* Li2TbYTe4 (Cm), (001) surface: r2SCAN+rVV10 γ_surf 0.44 J/m²
* MnB4 (Pnnm): r2SCAN meta-GGA E_form -0.23 eV/atom
* GdGaO₃ (gadolinium orthogallate) (Pnma, no. 62), (010) surface plane, against: SiC: band alignment (HSE06, as a correction to r2SCAN) (remark: about 0.8 eV less on a face of like energy) HSE06 hole injection barrier from cubic SiC 1.13 eV, lowest carrier injection barrier from cubic-phase SiC calculated with HSE06 for the lowest-energy facet 1.13 eV
* Hf₂NiAl₃ (R3̄m, no. 166): DFT (PBEsol) net magnetic moment μ 0.00 μB per atom
* Li₃CuCl₄ (Pmn2₁, no. 31): HSE06 hybrid DFT theoretical Eg (direct) 4.67 eV
* Ni₁₂Zn₃GaN₃(022̄1) surface (R3̄m, no. 166): the study of adsorption in HSE06+D4 (starting from r2SCAN's structures) nitrogen adsorption energy E_ads at the HSE06-D4 level -1.57 eV, oxygen adsorption energy E_ads at the HSE06-D4 level -0.61 eV, difference in adsorption energies ΔE_ads(N) − ΔE_ads(O) from D4-corrected HSE06 -0.97 eV
* Pr₈CoV₃O₁₆(AsO₄)₄ (I4̄2m, no. 121): r2SCAN meta-GGA E_form -2.73 eV/atom
* Ga₂Cr₅S₈ (C2/m, no. 12): r2SCAN meta-GGA crystal density 3.83 g/cm³, decomposition energy (negative if stable) 85 meV per atom, cohesive energy Ec 3.97 eV/atom, N(EF) 0.26 per eV per atom